- tetragonal neptunium nickel silicide NpNi2Si2 (I4/mmm, no. 139), +2.25% biaxial strain in the (110) plane: r²SCAN magnetic moment per atom 0.1 μ_B/atom
- triclinic C10H10AuN2S8 (P-1, no. 2): r²SCAN+D3(BJ) computed band gap 0.3 eV
- tetragonal barium yttrium manganese oxide BaYMn2O6 (P4/mmm, no. 123): MACE-MPA-0 (machine-learned potential) G_VRH 88.97 GPa, Hill Young's modulus EH 224.6 GPa, C11 269.9 GPa, C12 119.9 GPa, C13 95.48 GPa, C33 257.1 GPa
- monoclinic C3H9ClSi (P21/m, no. 11), +3% biaxial strain in the (100) plane: HSE06+D3 computed direct band gap 7.165 eV, strain energy per atom 0.441 meV per atom, mean in-plane stress (negative in compression) 0.414 GPa
- GeBiSbTe4, two-dimensional structure: sX-LDA computed direct band gap 0.592 eV
- monoclinic Co2MnNi6 intermetallic (C2/m, no. 12): MS-B86bl average DOS within approximately ±0.2 eV of the Fermi level 0.752 states/eV per atom, spin polarisation in the vicinity of the Fermi level -57.41 %, largest local magnetic moment (spin contribution) 3.407 μ_B
- CaZrN2 (R-3m): AM05 atomic volume 13 Å^3/atom
- orthorhombic Ag5Pd3Al intermetallic (Imm2, no. 44), +2.4% biaxial strain in the (010) plane: EAM (force field) atomic volume 16 Å^3/atom
- trigonal CdMg7S6Se2 (P3m1, no. 156): r²SCAN bulk modulus B0 58 GPa
- tetragonal francium platinum fluoride Fr2PtF5 (P4/mmm, no. 123): PET-MAD-S 1.6 (machine-learned potential) G_VRH 15.81 GPa, Hill Young's modulus EH 40.33 GPa, C11 43.27 GPa, C12 9.93 GPa, C13 21.32 GPa, C33 109.8 GPa
- orthorhombic lanthanum iron selenide LaFeSe3 (Pnma, no. 62), spins ferromagnetic: BEEF-vdW computed band gap 0.0 eV
- C12H10O2 (P21/c): r²SCAN+D3(BJ) computed band gap 2.6 eV